First-principles data

Crystal & Theory & Interatomic distance R(Mo-O) of the newly created bond in the first product [Å] & Mayer bond order of the new Mo-O bond in the first product & Hirshfeld charge q(Mo) in the first product [e] & Length of the new hydrogen–chlorine bond in the second reaction product [Å] & Mayer bond order between the newly bonded H and Cl atoms in the second product \\
\hline
the gas-phase protolysis MoO2Cl2 + CH3C(O)OH → MoO2(CH3C(O)O)Cl + HCl & ωB97X-D3(BJ) & 2.13 & 1.01 & 0.93 & 1.28 & 0.99 \\